an added Ir atom in a-Si:H (H content 10 at.%) (charge +1, Fermi level at mid-gap, mean over cells' lowest sites) was studied in DD-PBE0 on r2SCAN geometries (remark: not checked against measurements; a learned potential made the glass; the glass settled further in some cells), where its E$_{sol}$ (ref. free Ir atom) equals -7.85 eV.
Within r2SCAN meta-GGA, a Sc$_{Ru}$ center in RuTi [No. 221] (rich limits set by the pure elements or spontaneous vacancies, ignoring other compounds) (remark: not checked against measurements; may not be converged with the cell's size) is found to have a dissolution energy of Sc from bulk Sc (Ru-rich) of 2.88 eV and a dissolution energy of Sc from bulk Sc (Ti-rich) of 1.18 eV.
Ta_i in amorphous ZrB$_2$ (relaxed from the largest voids, mean over sites) was studied in RPBE on r2SCAN geometries (remark: not checked against measurements; a learned potential made the glass), where its solution energy referenced to bulk Ta equals 0.39 eV.
Within r2SCAN+rVV10 on r2SCAN geometries, an extra Zr atom in amorphous HfO2 (charge +1, Fermi level at mid-gap, mean over cells' lowest sites) (remark: not checked against measurements; a learned potential made the glass; charge or spin leaves the guest in some cells) is found to have a solution energy referenced to bulk Zr of -0.90 eV and an E$_{sol}$ (ref. free Zr atom) of -6.85 eV.